compound & symmetry & case & method & electronic DOS in a window of about ±0.4 eV centered on the Fermi energy [states/eV per atom] \\
\hline
Ti5Te4 & I4/m & Co substituting for Ti (7-fold site), 1 in 15 & HSE06 & 0.562 \\